{"compound": "pristine rhodium (111) substrate", "system": "surface Rh atom (bonded to 9 Rh, and to Cl of the adsorbate; 0.1 Å above the adsorbate-free surface's top heavy atom; one of 4 alike) beside intact adsorbed MoCl5, 1.01 nm⁻² coverage", "method": "r2SCAN+rVV10", "remark": "includes a rearrangement of the slab", "smallest bond length d(Rh–Rh) [angstrom]": 2.64, "d_max(Rh–Rh) [angstrom]": 2.72, "bond length between surface Rh and adsorbate Cl [angstrom]": 2.52}